Computed values

Task: estimate the ωB97M-V without VV10//ωB97X-D3(BJ) result for gaseous HNsBu2 (name: di-sec-butylamine).
Answer: magnitude of the dipole moment 1.03 D and average static electronic dipole polarizability 16.5 Å³

Task: estimate the ωB97M-V without VV10//ωB97X-D3(BJ) result for gaseous BiI3 (name: bismuth triiodide).
Answer: magnitude of the dipole moment 2.50 D

Q: What does scalar-relativistic r2SCAN give for a pair of neutral He and In atoms in vacuum (lowest electronic state found, positive if the In end is positive)?
A: The dipole at 0.07 Å internuclear separation is 0.06 D, the dipole at 0.1 Å internuclear separation is 0.14 D, the dipole at 0.125 Å internuclear separation is 0.16 D, the dipole at 0.15 Å internuclear separation is 0.16 D, the dipole at 0.2 Å internuclear separation is 0.18 D and the dipole at 0.25 Å internuclear separation is 0.23 D.

Q: What does PBE0-D3(BJ) give for gaseous GeH3Cl?
A: The magnitude of the dipole moment is 2.06 D, the HOMO eigenvalue is -8.76 eV, the calculated HOMO-LUMO separation is 8.04 eV, the zero-point vibrational energy is 64.3 kJ/mol, the standard-state entropy at 298 K is 264 J/(mol K) and the strongest infrared absorption peak, harmonic wavenumber is 2184 cm^-1.

Task: estimate the scalar-relativistic r2SCAN result for a pair of neutral O and Ga atoms in vacuum (lowest electronic state found, positive if the Ga end is positive).
Answer: dipole at 0.4 Å internuclear separation 2.34 D, dipole at 0.45 Å internuclear separation 2.97 D, dipole at 0.5 Å internuclear separation 3.54 D, dipole at 0.6 Å internuclear separation 4.55 D, dipole at 0.7 Å internuclear separation -2.61 D and dipole at 0.8 Å internuclear separation -2.52 D

Task: estimate the PBE0-D3(BJ) result for gaseous [Lu(OH)3]2.
Answer: magnitude of the dipole moment 0.00 D, HOMO eigenvalue -7.93 eV, calculated HOMO-LUMO separation 6.92 eV, zero-point vibrational energy 198.8 kJ/mol, standard-state entropy at 298 K 534 J/(mol K) and strongest infrared absorption peak, harmonic wavenumber 268 cm^-1

Q: What does rev-vdW-DF2 give for gaseous Ga(C4H10O)Cl3 (C4H10O has SMILES CCOCC) (from the crystal with space group P21/c, 4 formula units per primitive cell, hypothetical packing copied from the Al analogue)?
A: The net dipole moment is 6.46 D, the lowest harmonic vibrational frequency is 31 cm^-1, the average Ga–Cl bond length is 2.157 Å and the average Ga–O bond length is 2.029 Å.

Task: estimate the PBE0-D3(BJ) result for gaseous MgCpI.
Answer: magnitude of the dipole moment 2.89 D, HOMO eigenvalue -7.13 eV, calculated HOMO-LUMO separation 6.22 eV, zero-point vibrational energy 222.7 kJ/mol, standard-state entropy at 298 K 351 J/(mol K) and strongest infrared absorption peak, harmonic wavenumber 810 cm^-1

Task: estimate the scalar-relativistic r2SCAN result for a pair of neutral Se and Au atoms in vacuum (lowest electronic state found, positive if the Au end is positive).
Answer: dipole at 0.8 Å internuclear separation -1.32 D, dipole at 0.9 Å internuclear separation -1.23 D, dipole at 1 Å internuclear separation -0.34 D, dipole at 1.1 Å internuclear separation -0.43 D, dipole at 1.2 Å internuclear separation 0.22 D and dipole at 1.3 Å internuclear separation 0.70 D

Q: What does ωB97M-V without VV10//ωB97X-D3(BJ) give for gaseous Ru(CO)2(NH3) (name: amminedicarbonylruthenium)?
A: The magnitude of the dipole moment is 7.57 D.

Q: What does PBE0-D3(BJ) give for gaseous Sn(CF3)Cl3?
A: The magnitude of the dipole moment is 0.21 D, the HOMO eigenvalue is -9.44 eV, the calculated HOMO-LUMO separation is 6.64 eV, the zero-point vibrational energy is 45.4 kJ/mol, the standard-state entropy at 298 K is 432 J/(mol K) and the strongest infrared absorption peak, harmonic wavenumber is 1136 cm^-1.

Task: estimate the ωB97M-V without VV10//ωB97X-D3(BJ) result for gaseous Ge(vinyl)4 (name: tetravinylgermane).
Answer: magnitude of the dipole moment 0.17 D

Q: What does ωB97M-V without VV10//ωB97X-D3(BJ) give for gaseous IrCl2 (name: iridium dichloride)?
A: The magnitude of the dipole moment is 0.00 D.

Q: What does scalar-relativistic r2SCAN give for a pair of neutral Mg and Lu atoms in vacuum (lowest electronic state found, positive if the Lu end is positive)?
A: The dipole at 1.2 Å internuclear separation is 2.84 D, the dipole at 1.3 Å internuclear separation is 2.72 D, the dipole at 1.4 Å internuclear separation is 0.73 D, the dipole at 1.5 Å internuclear separation is 0.67 D, the dipole at 1.6 Å internuclear separation is 0.67 D and the dipole at 1.8 Å internuclear separation is 0.81 D.

Q: What does ωB97M-V without VV10//ωB97X-D3(BJ) give for gaseous HfS2 (name: hafnium disulfide)?
A: The magnitude of the dipole moment is 7.13 D.

Task: estimate the scalar-relativistic r2SCAN result for a pair of neutral Zn and Kr atoms in vacuum (lowest electronic state found, positive if the Kr end is positive).
Answer: dipole at 0.25 Å internuclear separation 6.59 D, dipole at 0.3 Å internuclear separation 4.50 D, dipole at 0.35 Å internuclear separation 4.40 D, dipole at 0.4 Å internuclear separation 3.74 D, dipole at 0.45 Å internuclear separation 3.00 D and dipole at 0.5 Å internuclear separation 1.85 D

Q: What does ωB97X-D3(BJ) give for gaseous AlH2(MeCp)?
A: The permanent electric dipole moment (μ) is 2.04 D.

Task: estimate the ωB97X-D3(BJ) result for gaseous Ru(NH2NH)F4 (remark: spin-contaminated).
Answer: permanent electric dipole moment (μ) 7.45 D

Task: estimate the PBE0-D3(BJ) result for gaseous AlCpI2.
Answer: μ$_D$ 4.06 D, energy of the highest occupied molecular orbital (HOMO) -6.85 eV, calculated HOMO/LUMO gap, ΔE(H-L) 5.41 eV, ZPE 227.3 kJ/mol and S$_m$° (T = 298 K) 422 J/(mol K)

Task: estimate the PBE0-D3(BJ) result for gaseous ReCp(C2Me2)(CO)2 (C2Me2: 2-butyne).
Answer: magnitude of the dipole moment 4.39 D, HOMO eigenvalue -5.36 eV, calculated HOMO-LUMO separation 4.91 eV, zero-point vibrational energy 495.3 kJ/mol, standard-state entropy at 298 K 510 J/(mol K) and strongest infrared absorption peak, harmonic wavenumber 2001 cm^-1

Q: What does scalar-relativistic r2SCAN give for an isolated pair of neutral K and Ag atoms (lowest electronic state found, positive if the Ag end is positive)?
A: The dipole at 0.25 Å internuclear separation is 0.18 D, the dipole at 0.3 Å internuclear separation is -1.02 D, the dipole at 0.35 Å internuclear separation is -1.91 D, the dipole at 0.4 Å internuclear separation is -3.97 D, the dipole at 0.45 Å internuclear separation is -4.24 D and the dipole at 0.5 Å internuclear separation is -3.25 D.

Task: estimate the PBE0-D3(BJ) result for gaseous [Ga(NHMe)3]2.
Answer: magnitude of the dipole moment 0.70 D, HOMO eigenvalue -5.76 eV, calculated HOMO-LUMO separation 5.39 eV, zero-point vibrational energy 858.8 kJ/mol, standard-state entropy at 298 K 677 J/(mol K) and strongest infrared absorption peak, harmonic wavenumber 3034 cm^-1

Q: What does ωB97M-V without VV10//ωB97X-D3(BJ) give for gaseous NbO(OMe)2 (name: dimethoxooxoniobium)?
A: The magnitude of the dipole moment is 2.48 D.

Task: estimate the scalar-relativistic r2SCAN result for a pair of neutral Cr and Sr atoms in vacuum (lowest electronic state found, positive if the Sr end is positive).
Answer: dipole at 1.2 Å internuclear separation -0.20 D, dipole at 1.3 Å internuclear separation 0.03 D, dipole at 1.4 Å internuclear separation 0.40 D, dipole at 1.5 Å internuclear separation 0.92 D, dipole at 1.6 Å internuclear separation 1.58 D and dipole at 1.8 Å internuclear separation 4.35 D